Simulation summary

We ran M06-SX on LaY2Cu3O6 [C2/m] (remark: doubtful: it includes the strain energy of another functional's geometry) and found that its energy of mixing ΔE$_{mix}$ (reference states: YCuO$_{2}$ and LaCuO$_{2}$, both in space group R$\bar{3}$m) is 9.552 meV atom⁻¹.